{"formula": "Hf5Zn", "sg": "P4/mmm", "case": "(110) surface, 6.7 Å film", "xc": "HSE03", "remark": "doubtful: it includes the strain energy of another functional's geometry", "surface energy [J/m²]": 1.76}
{"formula": "hexagonal ZnNi₃Ta₂", "sg": "P6₃/mmc, hexagonal", "case": "(101̄0)-oriented surface, 12.6 Å slab", "xc": "AM05", "remark": "doubtful: it includes the strain energy of another functional's geometry", "surface energy [J/m²]": 3.16}
{"formula": "rhombohedral CuNi₃", "sg": "R3̄m, rhombohedral", "case": "(112̄0)-oriented surface, 7.4 Å slab", "xc": "WC", "remark": "doubtful: it includes the strain energy of another functional's geometry", "surface energy [J/m²]": 2.89}
{"formula": "inverse perovskite Sr₃GeO", "sg": "Pnma, orthorhombic", "case": "(001)-oriented surface, 14.1 Å slab", "xc": "BEEF-vdW", "remark": "doubtful: it includes the strain energy of another functional's geometry", "surface energy [J/m²]": 0.58}
{"formula": "Ti4RuFe3", "sg": "P4/mmm", "case": "(110) surface, 8.4 Å film", "xc": "SevenNet-0 (machine-learned potential)", "surface energy [J/m²]": 1.84}
{"formula": "hexagonal SnSc₂N", "sg": "P6₃/mmc, hexagonal", "case": "(112̄0)-oriented surface, 4.9 Å slab", "xc": "SevenNet-0 (machine-learned potential)", "surface energy [J/m²]": 1.13}
{"formula": "tetragonal TaSi₂C₃", "sg": "I4̄m2, tetragonal", "case": "(100)-oriented surface, 4.8 Å slab", "xc": "DFT-r2SCAN", "surface energy [J/m²]": 2.04}
{"formula": "orthorhombic LiAlSe₂ (lithium aluminum selenide)", "sg": "Pna2₁, orthorhombic", "case": "(010)-oriented surface, 4.1 Å slab", "xc": "DFT-PBEsol", "surface energy [J/m²]": 0.28}